Simulation summary

According to PBEsol, Ti₂Si (P6₃/mmc) has a total-energy difference E − E_P6̄2m of 38.09 meV atom⁻¹.